First-principles data

Within r2SCAN+rVV10 on rescaled PBEsol geometries, the open step along [11-2] on the N-ended (111) surface of TiN [Fm-3m] (unreconstructed, one layer high, from the vicinal (7 11 9) surface with terraces 13.4 Å wide, lowest-energy edge termination in PBEsol at midway chemical potentials, whose least coordinated atom is N with 3 neighbours, with 1 fewer N atom per period than the crystal and its terraces would have) (remark: such dipoles came out smaller than the few measured ones) is found to have a step dipole moment per repeat unit (positive when it reduces the work function) of 2.757 D.
Within r2SCAN+rVV10 on rescaled PBEsol geometries, the [0001]-oriented step edge on the (10-10) face of Co [P63/mmc] ((2-1-10) vicinal slab, no reconstruction, step height 1 layer, terrace width 3.7 Å, short first interlayer spacing on the terrace, lowest-energy step-edge termination (PBEsol), minimum coordination number 7 at Co) (remark: such dipoles came out smaller than the few measured ones) is found to have a step dipole moment per repeat unit (positive when it reduces the work function) of 0.103 D.